Computed values

* a-SiO2-K2O-Na2O-Li2O (18.5 mol% K2O, 10.6 mol% Na2O and 3.3 mol% Li2O, balance SiO2): r²SCAN+rVV10 (remark: a learned potential made the glass) density ρ 2.384 g/cm^3, elastic modulus (E) 42.6 GPa, ⟨CN_cation⟩ 4.79, mean bond length ⟨d⟩ 2.215 Å, formation energy -2.71 eV/atom